Computed values

With r2SCAN, we obtain for Te on Si's site in diamond cubic Si (space group Fd-3m) (net spin 1 μB at charge +1 and 0 μB at charge 0) (remark: such barriers missed their lab check, and real ones can be far lower) an electron capture barrier E$_b$ (classical, CCD, initial charge state q = +1) of 0.31 eV and a nonradiative electron capture barrier in the Marcus approximation, charge state +1 before capture of 0.19 eV.

With r2SCAN, we obtain for a Si-site vacancy complexed with a substitutional O impurity at the C site in 4H-carborundum (hk configuration, C(h) and Si(k) sites, total magnetic moment 1 μ_B for q = +1 and 2 μ_B for q = 0) (remark: may be a broken-symmetry spin state; such barriers missed their lab check, and real ones can be far lower) an E$_b$,p (classical, CC diagram, q = 0 before capture) of 0.15 eV and an E$_b$ (Marcus), hole capture, q = 0 of 0.15 eV.

With HSE06, we obtain for a substitutional Re impurity at the Hf site in monoclinic hafnium(IV) oxide (total spin moment of 1 μB in the +2 charge state and 2 μB in the +1 charge state) (remark: such barriers missed their lab check, and real ones can be far lower) an electron capture barrier E$_b$ (classical, CCD, initial charge state q = +2) of 1.96 eV and a nonradiative electron capture barrier in the Marcus approximation, charge state +2 before capture of 2.14 eV.

With r2SCAN, we obtain for a substitutional Hg impurity at the Zr site in baddeleyite (zirconium(IV) oxide) (spin magnetic moments of 0 and 1 μB in charge states 0 and -1, respectively, metastable in charge state 0) (remark: a lower electronic state was found; one charge is never the lowest (negative U); the host also self-traps holes; such barriers missed their lab check, and real ones can be far lower) an E$_b$,p (classical, CC diagram, q = -1 before capture) of 0.03 eV and an E$_b$ (Marcus), hole capture, q = -1 of 0.05 eV.

Calculations on a substitutional Ti impurity at the Ge site in rutile germanium(IV) oxide (total spin moment of 0 μB in the 0 charge state and 1 μB in the -1 charge state) with DD-r2SCAN (remark: such barriers missed their lab check, and real ones can be far lower) yield an electron capture barrier E$_b$ (classical, CCD, initial charge state q = 0) of 0.00 eV and a nonradiative electron capture barrier in the Marcus approximation, charge state 0 before capture of 0.00 eV.

With HSE06, we obtain for a substitutional Si impurity at the N site in hexagonal gallium mononitride (total spin moment of 0 μB in the +5 charge state and 1 μB in the +4 charge state) (remark: it has rearranged away from the named sites; one charge is never the lowest (negative U); the same atoms are lower as another defect; an unsure charge correction; the carrier changes its orbital on the way; from an extrapolated curve; such barriers missed their lab check, and real ones can be far lower) an electron capture barrier E$_b$ (classical, CCD, initial charge state q = +5) of 1.04 eV.

With r2SCAN, we obtain for a vacancy of O in HfSiO4 (space group I41/amd) (net spin 1 μB at charge -1 and 0 μB at charge -2) (remark: one charge is never the lowest (negative U); the spin is unsure; a lower electronic state was found; such barriers missed their lab check, and real ones can be far lower) an electron capture barrier E$_b$ (classical, CCD, initial charge state q = -1) of 0.05 eV and a nonradiative electron capture barrier in the Marcus approximation, charge state -1 before capture of 0.05 eV.

With r2SCAN, we obtain for a substitutional Ir impurity at the Ga site in CuAu-type As$_2$GaIn (total spin moment of 0 μB in the +2 charge state and 1 μB in the +1 charge state) (remark: one charge would lose its carrier to a band; from an extrapolated curve; such barriers missed their lab check, and real ones can be far lower) an electron capture barrier E$_b$ (classical, CCD, initial charge state q = +2) of 0.09 eV.

With DD-r2SCAN, we obtain for an O-site vacancy complexed with a substitutional Sn impurity at the Ga site in monoclinic InGaZnO$_4$ (indium gallium zinc oxide) (space group P2/m, no. 10) (cation-ordered model, O sublattice site surrounded by 1 Ga + 3 In at 2.15 Å on average, spin moment 0 μB at charge +3 and 1 μB at charge +2, higher-energy local minimum at charge +2) (remark: one charge is never the lowest (negative U); the pair isn't bound at some charges; one vibration describes it poorly; from an extrapolated curve; such barriers missed their lab check, and real ones can be far lower) an electron capture barrier E$_b$ (classical, CCD, initial charge state q = +3) of 0.13 eV, a nonradiative electron capture barrier in the Marcus approximation, charge state +3 before capture of 0.04 eV and an E$_b$ (Marcus), hole capture, q = +2 of 0.07 eV.

With HSE06, we obtain for a substitutional Cd impurity at the Si site in α-quartz silicon(IV) oxide (space group P3$_2$21, no. 154) (spin magnetic moments of 4 and 3 μB in charge states +2 and +1, respectively, metastable in charge state +1) (remark: the same atoms are lower as another defect; the spin is unsure; the carrier changes its orbital on the way; such barriers missed their lab check, and real ones can be far lower) an E$_b$,p (classical, CC diagram, q = +1 before capture) of 0.22 eV.

Calculations on a substitutional Hf impurity at the Si site in β-trisilicon tetranitride (total spin moment of 1 μB in the -1 charge state and 0 μB in the -2 charge state) with HISS (remark: such barriers missed their lab check, and real ones can be far lower) yield an electron capture barrier E$_b$ (classical, CCD, initial charge state q = -1) of 0.05 eV and a nonradiative electron capture barrier in the Marcus approximation, charge state -1 before capture of 0.06 eV.

Calculations on a substitutional P impurity at the O site in corundum (aluminum(III) oxide) (spin magnetic moments of 1 and 0 μB in charge states +2 and +1, respectively, metastable in charge state +1) with HSE06 (remark: one charge is never the lowest (negative U); from an extrapolated curve; such barriers missed their lab check, and real ones can be far lower) yield an E$_b$,p (classical, CC diagram, q = +1 before capture) of 0.49 eV.